Computed values

compound; space group; system; functional; average volume per atom [Å³ per atom]
TaNbCN; Pmm2; 3/3 superlattice; DFT (PBE); 11
ZrTiNb2Si4; Pmmn; 2 + 2 superlattice; DFT (PBE); 16
NaLiSe2; P63/mmc; -; DFT (PBEsol); 22
SbAsS2I2; P21/m; 4/4 superlattice; rev-vdW-DF2; 28
CuAu-ordered Ga2AsP; P-4m2; -; DFT (PBEsol); 22
YTaSiGe; Pc; 2/2 superlattice; DFT (PBEsol); 18
Ni2BC; Pbcm; 2/2 superlattice; DFT (PBEsol); 8
ZrTiCl8; P2; 1/1 superlattice; DFT (LDA); 24
CoPdNi; P3m1; -; PET-OMat-S (machine-learned potential); 13
Al2AsSb; R3m; -; DFT (LDA); 26
Pb2Sn2S2TeSe; Pm; 1/1 superlattice; DFT (PBE); 29
HfTiV2C2N2; P4/mmm; 1/1 superlattice; GFN1-xTB (tight binding); 9